Computed values

a calculation of effective masses (r²SCAN on HSE06's structure, without spin-orbit coupling) run on Be2Si3CN4 (Cmc21) finished: distance from the electrons' edge to the other spin's = 0.00 eV, electrons' distance to the next band at their edge = 1.41 eV, holes' least distance to the next band, among the states near their edge = 0.59 eV, hole mass in the lightest direction = 0.30 mₑ, distance from the holes' edge to the other spin's = 0.00 eV, holes' distance to the next band at their edge = 0.68 eV
r²SCAN+U run on AlWO4 (P-421m) finished: density = 7.62 g/cm³, energy above competing phases = 51 meV/atom; vs expt.: AlWO4 (C2/m): density = 7.69 g/cm³ (single crystal)
r²SCAN+rVV10 run on Tl2Zr8N7 (P-3m1), (0001)-oriented surface finished: work function = 4.26 eV
r²SCAN+rVV10 run on NaAlSiTeSe3 (P1) finished: shear modulus = 11 GPa, Young's modulus = 27 GPa